Compound	Symmetry	Method	Remark	Highest Γ-point phonon frequency [cm⁻¹]
BaAuZn2	R3m	PET-OMAD-S (machine-learned potential)	without LO-TO splitting	183
tetragonal CaZrPd₂ intermetallic	P4/mmm	SevenNet-l3i5 (machine-learned potential)	without LO-TO splitting	187